Calculated properties

compound & case & functional & remark & interatomic distance between bonded C and H atoms [Å] & z coordinate relative to the highest non-hydrogen atom of the slab without adsorbate [Å] \\
\hline
α-cristobalite SiO$_{2}$ (101) with silanol number α$_{OH}$ = 4.9 nm⁻² (single silanols) & C atom (bonded to H, 2 C and Sc; C-C 1.42 to 1.43 Å, C-Sc 2.44 Å) of intact adsorbed Sc(MeCp)3, coverage 0.61 per nm² & r2SCAN+rVV10 & partly dissociated, with a bond stretched by over 18% & 1.08 & 1.2 \\